Calculated properties

According to PBEsol, the (010) surface of RuSbAs (P2_1/c, No. 14) (12.8 Å film) has a surface energy of 1.4 J/m2.